Formula; Symmetry; Case; Theory; Remark; Result
CuAl; C2/m, No. 12; cobalt-on-aluminum substitution, crystallographic position 2d, occupied by Al in the ideal crystal, for the cell choice having β = 125°; RPBE; it's magnetic in only some functionals; local magnetic moment of the Co defect atom along the cell's 0.00 μB
bare Mo(110) slab; -; "TaCl5 adsorbed on a full inhibitor layer of (dimethylamino)trimethylsilane (bound by SiMe3(NMe2) → SiC5H14N* + ½ H2; 2.0 per nm²), less one molecule per cell,, 1.54 nm² supercell"; r2SCAN+rVV10; not checked against measurements; molecular adsorption energy (negative if bound) -4.93 eV
surface reaction CHOH_ads → CH_ads + OH_ads over Ru(101̄5); -; -; optB88-vdW//rev-vdW-DF2; not checked against measurements; reaction energy (each species adsorbed separately) -1.40 eV
dissociative (e,2e) reaction of gas-phase SnCl(NH₂)₃ leading to neutral Sn(NH₂)₃ and the Cl⁺ ion; -; -; B2GP-PLYP-D3(BJ)//ωB97X-D3(BJ); not checked against measurements; thermochemical threshold energy at 0 K 16.76 eV
α-quartz SiO₂; -; carbon–gallium complex (C_Si–Ga_Si), charge state 0, total spin 1/2, approximate point group C1; PBEsol on HSE06 geometries; -; "net spin on all the C atoms 0.00 electrons; net spin on all the Ga atoms 0.00 electrons; net spin on all the O atoms 1.00 electrons; net spin on all the Si atoms -0.01 electrons"
freestanding (011)-oriented Hf₀.₅Zr₀.₅O₂ thin film 8 cation layers thick, cut from the ferroelectric orthorhombic Pca2_1 phase; -; polar axis c, Hf and Zr in alternate planes, at +3% biaxial strain, with 1 × (OH⁻ added on the positive face and H⁺ added on the negative face) per 40 Å² cell; r2SCAN+rVV10; not checked against measurements; "mean bond length of O bound to 2 cations (at the polarization's positive face) 2.00 Å; mean Bader charge of O bound to 2 cations (at the polarization's positive face) -1.25 e; mean bond length of O bound to 3 cations (at the polarization's positive face) 2.13 Å; mean Bader charge of O bound to 3 cations (at the polarization's positive face) -1.30 e; mean bond length of OH bound to 1 cation (at the polarization's positive face) 1.93 Å; mean Bader charge of OH bound to 1 cation (at the polarization's positive face) -0.63 e"
a single Au adatom on Ir(111); -; -; RPBE; the same calculation in r2SCAN+rVV10 missed its lab check on barriers; hopping diffusion barrier in the easiest direction 0.136 eV
amorphous Ga2O3; -; "O atom (bonded to 3 Ga; 2.50 Å from the defect) at interstitial H (charge +1; as a hydroxyl; nearest metals Ga at 2.2 Å, Ga at 2.3 Å, Ga at 2.6 Å, Ga at 2.9 Å and Ga at 2.9 Å)"; LAK on r2SCAN geometries; "such values missed their lab check; a learned potential made the glass; includes a lasting rearrangement of the glass"; quadrupole coupling C_Q of ¹⁷O 5.24 MHz
isolated system of one neutral cobalt atom and one neutral arsenic atom; -; lowest unrestricted SCF solution located; scalar-relativistic r2SCAN; -; "net number of unpaired spins (1.3 Å apart) 0.00; net number of unpaired spins (1.4 Å apart) 0.00; net number of unpaired spins (1.5 Å apart) 0.00; net number of unpaired spins (1.6 Å apart) 2; net number of unpaired spins (2 Å apart) 4"
H₂O adsorbed on Si(100)-(2×1) with one NH₂ and one H per dimer, all NH₂ on the same side of the row; -; molecularly adsorbed at 0.85 per nm²; CCSD(T)-corrected RPA+rSE//r2SCAN+rVV10; not checked against measurements; adsorption energy (negative if bound) -0.49 eV
gas-phase ligand-exchange reaction RhCl(PF₃)₂ + AlH(CH₃)₂ → RhH(PF₃)₂ + Al(CH₃)₂Cl; -; -; PBE0-D3(BJ)//ωB97X-D3(BJ); not checked against measurements; reaction enthalpy at 298 K -76.5 kJ/mol
amorphous In-Ga oxide (In:Ga = 1:1); -; "O atom (bonded to 4 In; 2.64 Å from the defect) at interstitial H (charge -1; as a hydroxyl; nearest metals In at 2.4 Å, In at 2.5 Å, Ga at 2.8 Å, In at 2.9 Å and In at 3.0 Å)"; HSE06 on r2SCAN geometries; "such values missed their lab check; a learned potential made the glass; it may ionize in a larger cell; metals trap two of the electrons, and in HSE06 such forms are almost never as stable as charge +1; includes a lasting rearrangement of the glass"; quadrupole coupling C_Q of ¹⁷O 3.76 MHz
Cu(111) (clean surface); -; "surface Cu atom (bonded to 9 Cu, and to O of the adsorbate; 0.1 Å above the adsorbate-free surface's top heavy atom; one of 2 alike) beside intact adsorbed Si(nPr)(OMe)3, at a coverage of 0.67/nm²"; r2SCAN ΔSCF on r2SCAN+rVV10 geometries; its lab check passed, but had no case like this; "core-level Cu 2p3/2 binding energy (from the Fermi level, calibrated to one measured line) 932.47 eV; core-level Cu 2p3/2 binding-energy shift (relative to the substrate's own line) -0.33 eV; initial-state part of the Cu 2p3/2 shift (relative to the substrate's own line) -0.42 eV; final-state (screening) part of the Cu 2p3/2 shift (relative to the substrate's own line) 0.09 eV"
Ta(C₂H₅)Cl₄(ads) → TaCl₄(ads) + C₂H₅(ads) on Al₃Ta(110) with Al termination; -; -; optB88-vdW//rev-vdW-DF2; "this method puts whole depositions too far uphill; the program warned about an electronic state"; reaction energy (each species adsorbed separately) -0.88 eV
strained Si(001)-2x1:H (+1.5% in-plane, negative for compression); -; neutral C atom on Si's site, 2.44 nm² surface cell; HSE06-D3(BJ)//r2SCAN+rVV10; r2SCAN+rVV10 missed its lab check; "segregation energy from the ninth atomic layer to the top atomic layer (negative if favourable) -1.09 eV; segregation energy from the ninth atomic layer to the second atomic layer (negative if favourable) -0.47 eV; segregation energy from the ninth atomic layer to the third atomic layer (between the dimer rows) (negative if favourable) 0.50 eV; segregation energy from the ninth atomic layer to the third atomic layer (under a dimer row) (negative if favourable) -0.64 eV; segregation energy from the ninth atomic layer to the fourth atomic layer (between the dimer rows) (negative if favourable) 0.31 eV; segregation energy from the ninth atomic layer to the fourth atomic layer (under a dimer row) (negative if favourable) -0.47 eV"
amorphous multicomponent oxide with In, Ga and Zn cations in a mole ratio of 1:1:4; -; "Ga atom (bonded to 4 O; 3.06 Å from the defect) at an O vacancy holding one H (charge -1; as H on metal; the missing O was bonded to 1 In and 2 Zn; nearest metals Zn at 1.9 Å, Zn at 1.9 Å, In at 2.5 Å, Zn at 3.0 Å and Ga at 3.1 Å)"; r²SCAN; "not checked against measurements; a learned potential made the glass; metals trap two of the electrons, and in HSE06 such forms are almost never as stable as charge +1; includes a lasting rearrangement of the glass; without the cell's charged background, about 0.2 eV higher per unit of positive charge; with the core hole its sign may differ"; "initial-state Ga 1s binding-energy shift (relative to its element's mean in the defect-free film) 0.13 eV; initial-state Ga 1s binding-energy shift (relative to the same atom without the defect) 0.04 eV"
amorphous InGaZnO4 (cooled at 270 K/ps); -; "O atom (bonded to 1 In, 1 Ga and 1 Zn; 3.83 Å from the defect) (the higher in coupling of 2 such) at an O vacancy (charge +2; the missing O was bonded to 2 In and 1 Zn; nearest metals Zn at 2.0 Å, In at 2.5 Å, In at 2.6 Å, Zn at 2.8 Å and Zn at 3.0 Å)"; LAK on r2SCAN geometries; "such values missed their lab check; a learned potential made the glass; includes a lasting rearrangement of the glass"; quadrupole coupling C_Q of ¹⁷O 4.60 MHz
Zr3Al; Pm-3m; Zr vacancy; PBEsol + dilute-defect thermodynamics; not checked against measurements; effective formation energy at low temperature (stoichiometric crystal) 2.13 eV
SiMe3(NHSiMe3) adsorbed on bare RuO2(110); -; molecularly adsorbed at 0.85 per nm²; r2SCAN+rVV10; "the slab's magnetism is unchecked; the slab's magnetism is probably much exaggerated"; "shortest bond from adsorbate C to surface Ru 2.51 Å; shortest bond from adsorbate N to surface Ru 2.38 Å; shortest bond from adsorbate H to surface Ru 2.07 Å; shortest hydrogen bond (N-H···O, from the adsorbate's H to the acceptor) 2.02 Å; largest change in Si-N bond length on adsorption 0.082 Å; largest change in N-H bond length on adsorption 0.026 Å"
bare W(110) slab; -; "reaction [O]* + MoCl5 → Cl* + [O]MoCl4 at a full inhibitor layer of butanoic acid (bound by nPrCOOH → C4H7O* + O* + ½ H2; 4.0 per nm²), 1.48 nm² supercell"; optB88-vdW//r2SCAN+rVV10; "not checked against measurements; an unconfirmed saddle"; "transition-state energy (relative to the separated reactants) -1.28 eV; activation barrier (from the adsorbed state) 0.08 eV"
elementary step SiCl₃OC(CH₃)(CHC(CH₃)(O))* → SiCl₂OC(CH₃)(CHC(CH₃)(O))* + Cl* over the Si-terminated NiSi₂(111) slab; -; -; rev-vdW-DF2; this method missed its lab check; energy of the transition state relative to the gas-phase reactant -0.72 eV
β-Si3N4; P63/m; O on N's site next to a vacancy of N, charge +1, spin 1/2, on the N site with 3 Si at a mean 1.73 Å and the N site with 3 Si at a mean 1.74 Å, about Cs symmetry, nucleus: N with 3 Si at 1.72 to 1.74 Å, 3.52 Å from the atom with the most spin, mean of 2 alike; r2SCAN on HSE06 geometries; this charge is never the stable one; "quadrupole coupling eQVzz/h of ¹⁴N -2.24 MHz; net spin on the atom (in its Voronoi cell) 0.039 electrons"
zinc-blende Ge₀.₅Si₀.₅; -; rhodium-on-germanium substitution; HSE06; not converged with the cell's size; "zero phonon line (hole capture at charge -1) 0.70 eV; relaxation energy (hole capture at charge -1) 0.29 eV; mean phonon energy (hole capture at charge -1) 29 meV; lower bound on the Huang Rhys factor (hole capture at charge -1) 10.0; classical barrier to nonradiative capture (hole capture at charge -1) 0.14 eV; emission peak if radiative (hole capture at charge -1) 0.41 eV"
near-interface C dangling bond (three C–Si back bonds) in polar-face 4H-SiC/SiO₂ after F addition; -; 1.0 Å deep in 4H-SiC, interface 2, C-face (0001̄) 4H-SiC/SiO₂; HSE06; "one site in one model; the site was built around H, so may be tight; a lower structure may be missing; not checked against measurements"; "binding energy (positive if bound) relative to interstitial F 7.3 Å into the 4H-SiC (Fermi level at the VBM of 4H-SiC) 3.53 eV; binding energy (positive if bound) relative to interstitial F 7.3 Å into the 4H-SiC (Fermi level at mid-gap of 4H-SiC) 4.16 eV; binding energy (positive if bound) relative to interstitial F 7.3 Å into the 4H-SiC (Fermi level at the CBM of 4H-SiC) 1.22 eV"